r2SCAN gives Fe4Ga13 (space group C2/m) a density of 7.48 g cm⁻³, an energy relative to competing phases of 74 meV/atom, a cohesion energy of 3.29 eV/atom and a DOS at E_F of 0.27 per eV per atom.
r2SCAN gives the (30-1) YSc₃O₆ surface (space group P2₁/m, monoclinic) a semi-local DFT electron affinity (EA) of 3.47 eV and an ionization energy (IE) calculated with a semilocal XC functional of 6.66 eV.
HSE06 gives ordered Ag₂Te₀.₅S₂.₅ (space group P-1, triclinic) a calculated band gap E_g of 1.52 eV.
r2SCAN gives Hf₂GaSi (space group P2₁/m, monoclinic) a magnetic moment per atom of 0.00 μB per atom.